Q: What does r2SCAN+rVV10 give for Mn2AuC [No. 166]?
A: The average DOS within approximately ±0.4 eV of the Fermi level is 0.377 states/eV per atom, the spin polarization near EF is -46.10 % and the maximum spin magnetic moment on a single atom is 2.811 μ_B.

Task: estimate the r2SCAN meta-GGA result for Pd substituting for Pt (site 1 of 2) in Pt4Au3 [R-3m] (25% Pd).
Answer: average DOS within approximately ±0.4 eV of the Fermi level 0.953 states/eV per atom

Q: What does r2SCAN meta-GGA give for Ti8HfVGe6 [I-42m]?
A: The average DOS within approximately ±0.4 eV of the Fermi level is 0.784 states/eV per atom and the ΔE_mix vs. I4/mcm Ti4VGe3 and I4/mcm Ti4HfGe3 is -0.513 meV/atom.

Task: estimate the DFT (PBEsol) result for a substitutional N impurity at the P site (site 1 of 2) in In6P2As3Sb [No. 156] (1 in every 6 substituted).
Answer: average DOS within approximately ±0.4 eV of the Fermi level 0.455 states/eV per atom

Task: estimate the MS1 result for a substitutional Zr impurity at the Nb site (4-fold site) in SrNb5O8 [No. 83] (1 in every 10 substituted) (remark: doubtful: the average over energy may be far from the value at the Fermi level itself, and can even change the other way).
Answer: average DOS within approximately ±0.4 eV of the Fermi level 0.203 states/eV per atom

Task: estimate the DFT (PBEsol) result for a substitutional Rh impurity at the Mo site in MoP2 [No. 36] (1 in every 12 substituted) (remark: doubtful: the average over energy may be far from the value at the Fermi level itself, and can even change the other way).
Answer: average DOS within approximately ±0.4 eV of the Fermi level 0.201 states/eV per atom

Task: estimate the HISS result for TiSnS3Se [Imm2].
Answer: average DOS within approximately ±0.4 eV of the Fermi level 0.014 states/eV per atom

Task: estimate the vdW-DF2 result for Co3Ag2Cu3 [Cm].
Answer: average DOS within approximately ±0.4 eV of the Fermi level 1.020 states/eV per atom, spin polarization near EF -69.56 % and maximum spin magnetic moment on a single atom 1.681 μ_B

Q: What does DFT (PBEsol) give for a neutral Pt vacancy (12-fold site) in Pt5InBi [P4/mmm] (28-atom cell)?
A: The average DOS within approximately ±0.4 eV of the Fermi level is 0.426 states/eV per atom.

Task: estimate the rMS-RPBEl result for infinite-layer CaCuO2.
Answer: average DOS within approximately ±0.4 eV of the Fermi level 0.174 states/eV per atom

Q: What does r2SCAN+D3(BJ)-ATM give for a substitutional Hf impurity at the Ti site (site 2 of 2) in Ca3LaTi4O12 [No. 6] (1 in every 8 substituted)?
A: The average DOS within approximately ±0.4 eV of the Fermi level is 0.230 states/eV per atom.

Task: estimate the r2SCAN meta-GGA result for BaCaMg [No. 12].
Answer: average DOS within approximately ±0.4 eV of the Fermi level 1.173 states/eV per atom

Task: estimate the HSE06 hybrid DFT result for TaVN [P3m1].
Answer: average DOS within approximately ±0.4 eV of the Fermi level 0.417 states/eV per atom

Q: What does DFT (PBEsol) give for neutral antisite Ru on the Pt sublattice (site 3 of 3) in Ti2RuPt5 [No. 55] (supercell of 32 atoms)?
A: The average DOS within approximately ±0.4 eV of the Fermi level is 0.541 states/eV per atom.

Task: estimate the r2SCAN+SOC result for a neutral Ag vacancy in AgCu2I4 [No. 82] (supercell of 35 atoms).
Answer: average DOS within approximately ±0.4 eV of the Fermi level 0.764 states/eV per atom

Task: estimate the r2SCAN meta-GGA result for a substitutional In impurity at the Ge site (site 1 of 3) in La2Ni3MnGe4 [No. 115] (1 in every 16 substituted).
Answer: average DOS within approximately ±0.4 eV of the Fermi level 0.537 states/eV per atom, spin polarization near EF 1.46 %, net magnetic moment of the simulation cell (spin only) 15.04 μ_B and maximum spin magnetic moment on a single atom 3.831 μ_B

Q: What does DFT (PBEsol) give for IrSn [No. 164]?
A: The average DOS within approximately ±0.4 eV of the Fermi level is 0.442 states/eV per atom.

Q: What does N12 give for a substitutional Ni impurity at the Pd site in Ca3PdAg2 [No. 123] (1 in every 4 substituted)?
A: The average DOS within approximately ±0.4 eV of the Fermi level is 0.585 states/eV per atom.

Task: estimate the r2SCAN+rVV10 result for a substitutional Pt impurity at the Ni site in IrNi [No. 166] (1 in every 16 substituted).
Answer: average DOS within approximately ±0.4 eV of the Fermi level 1.337 states/eV per atom

Task: estimate the r2SCAN meta-GGA result for a substitutional Pd impurity at the Rh site in NbRhNi2 [No. 59] (1 in every 8 substituted).
Answer: average DOS within approximately ±0.4 eV of the Fermi level 0.625 states/eV per atom

Task: estimate the HSE06 hybrid DFT result for Ca2PtNi3 [No. 166].
Answer: average DOS within approximately ±0.4 eV of the Fermi level 0.424 states/eV per atom

Task: estimate the DFT-LDA result for a substitutional Ru impurity at the Ti site in C11b Ti2Pd (1 in every 18 substituted).
Answer: average DOS within approximately ±0.4 eV of the Fermi level 0.897 states/eV per atom

Q: What does rVV10+SOC give for CaRhAl5 [No. 123]?
A: The average DOS within approximately ±0.4 eV of the Fermi level is 0.354 states/eV per atom.

Task: estimate the DFT (PBEsol) result for a substitutional Nb impurity at the Mo site (next to 8 Mo and 4 Ni) in Mo6PtNi [No. 123] (1 in every 24 substituted).
Answer: average DOS within approximately ±0.4 eV of the Fermi level 0.895 states/eV per atom

Task: estimate the optB86b-vdW result for Hf2Ta2V3C7 [No. 160].
Answer: average DOS within approximately ±0.4 eV of the Fermi level 0.381 states/eV per atom

Q: What does vdW-DF-C09 give for a neutral Se vacancy (next to 3 Ta) in TaWS2Se2 [No. 156] (supercell of 24 atoms)?
A: The average DOS within approximately ±0.4 eV of the Fermi level is 0.200 states/eV per atom.

Q: What does GAM give for a substitutional In impurity at the Al site in YZn2Al2 [No. 139] (dopant: In, 25%)?
A: The average DOS within approximately ±0.4 eV of the Fermi level is 0.264 states/eV per atom.

Q: What does HSE06 hybrid DFT give for RhBi2 [P-1]?
A: The average DOS within approximately ±0.4 eV of the Fermi level is 0.212 states/eV per atom.

Task: estimate the HSE06 hybrid DFT result for Zr2CoRuSi2 [C2/m].
Answer: average DOS within approximately ±0.4 eV of the Fermi level 0.388 states/eV per atom

Task: estimate the N12 result for a substitutional In impurity at the W site in D019 WIr3 [No. 194] (1 in every 6 substituted).
Answer: average DOS within approximately ±0.4 eV of the Fermi level 0.493 states/eV per atom

Q: What does BEEF-vdW give for MnRh2Al [Fm-3m]?
A: The average DOS within approximately ±0.4 eV of the Fermi level is 0.588 states/eV per atom, the spin polarization near EF is 74.63 % and the maximum spin magnetic moment on a single atom is 3.401 μ_B.

Task: estimate the DFT (PBEsol) result for a neutral Al vacancy (next to 4 N) in Ga4Al4N5As3 [No. 8] (supercell of 32 atoms) (remark: doubtful: a label or description may not fit the structure that was computed).
Answer: average DOS within approximately ±0.4 eV of the Fermi level 0.116 states/eV per atom